formula; symmetry; system; method; remark; energy of substitution [eV]
Li7TaO6; R3; Zn substituting for Li (site 2 of 3), 1 in 14; r²SCAN; -; 3.99
magnesium zinc oxide (Mg5Zn3O8); P2/m; Ga_{Mg} (site 3 of 3), 1 out of 10; LDA; doubtful: it includes the strain energy of another functional's geometry; 4.31
Mg2Zn4S3Se3; Pm; Cl_{Se} (site 3 of 3), 1 out of 6; GGA-PBEsol; -; 1.07
lanthanum copper oxide (LaCuO2); P6_3/mmc; Lu_{La}, 1 out of 8; SCAN+rVV10; doubtful: the cell isn't fully relaxed; 0.22